According to HSE06, YAs₃S₆ (R3̄, rhombohedral) has an n-channel DIBL coefficient of 92 mV/V, a μn along the channel of 7.7 cm²/Vs, a POP scattering rate for electrons in the channel of 297.3 per ps and a sub-threshold swing S of the n-type device of 75 mV per decade.